First-principles data

Compound; Symmetry; Theory; Cell volume per atom [Å3/atom]
Hf3NbS8; P-3m1; r²SCAN+rVV10; 21.6